Within r2SCAN, Hf4RhAl (space group I422) is found to have a 5d orbital population per Hf atom (occupied states) of 3.0, an E_F-referenced center of mass of the occupied Hf 5d partial DOS of -1.59 eV, a 4d orbital population per Rh atom (occupied states) of 8.3, an E_F-referenced center of mass of the occupied Rh 4d partial DOS of -3.17 eV, a 3p orbital population per Al atom (occupied states) of 2.5 and an E_F-referenced center of mass of the occupied Al 3p partial DOS of -2.57 eV.